Simulation summary

According to RPBE//rev-vdW-DF2, Al(CH3)2F* → Al(CH3)2* + F* on Rh(100) (remark: only an estimate, as no saddle converged; a reactant or product has no intact minimum) has an Ea,app (from the gas-phase reactant) of 0.67 eV.

At the LAK on r²SCAN geometries level, an O atom (bonded to 1 In and 2 Ga; 2.90 Å from the defect) at interstitial H (charge -1; as H on metal; nearest metals In at 1.8 Å, In at 1.9 Å, Ga at 2.6 Å, Ga at 3.0 Å and Ga at 3.1 Å) in amorphous In-Ga mixed oxide with a molar In-to-Ga ratio of 1:2 (remark: such values missed their lab check; a learned potential made the glass; usually not the lowest form at this charge; includes a lasting rearrangement of the glass) shows a ¹⁷O C_Q of 4.94 MHz.

At the rev-vdW-DF2 level, Nb in place of one Ru atom in the top plane of the Ru(0001) surface (remark: this method missed its lab check on pure metals) shows a Nb-for-Ru substitution energy vs. solid niobium and ruthenium of -0.94 eV and an energy change on moving the impurity to this site from an equivalent site 4.2 Å below the surface of -0.45 eV.

At the HSE06 on r²SCAN+rVV10 geometries level, polar orthorhombic (Pca21) HfO2 with Ce on 12.5% of the cation sites ((001) film at +2% biaxial strain, one quasi-random Hf28Ce4O64 cell, lowest unconstrained path found for polarization reversal in 32 formula units) shows a calculated band gap (at the transition state) of 3.82 eV.

According to HSE06 on r²SCAN+rVV10 geometries, wurtzite-type GaN with strontium substituted on 25% and zirconium on 25% of the cation sites (zero pressure, single Ga24Sr12Zr12N48 SQS realization, lowest switching path found with all atoms free to move independently, 48 f.u.) has a calculated band gap (at the transition state) of 2.22 eV.

According to DFT-r2SCAN, F on S's site next to Nb on Mo's site in 2H-MoS2 in P63/mmc (2H polytype, at the measured lattice, charge 0, atom: Nb with 1 F at 2.22 Å and 5 S at 2.42 to 2.43 Å, part of the defect) has a ground-state partial charge on niobium from Bader analysis of 1.69 e.

According to binary-encounter-Bethe (BEB) theory on G0W0 levels//ωB97X-D3(BJ), gaseous GaMe2(iPr-amd) (name: (N,N'-diisopropylacetamidinato)dimethylgallium) (remark: this method missed its lab check) has a maximum total electron ionization cross section σ_max of 37.0 Å².

According to rev-vdW-DF2, the band of the torsion of OH bonded to Si (one mode per cell) at the reacting site after the step O-H* + Hf(NMe2)4 → O-Hf(NMe2)3* + HNMe2 on 4H-SiC(0001), with one OH on each top Si atom (1.0 nm² cell) (remark: an idealized termination; the product may have lower forms) has a harm. freq. of 1020 cm⁻¹.